trigonal RbSrBiBr6 (space group #149) / PET-OMAD-S (machine-learned potential) / single-crystal elastic constant C44 4.14 GPa / ν_H 0.339 / speed of sound (longitudinal, polycrystalline) 1.938 km/s / polycrystalline shear wave velocity 0.956 km/s / elastic Debye temperature θ_D 93.03 K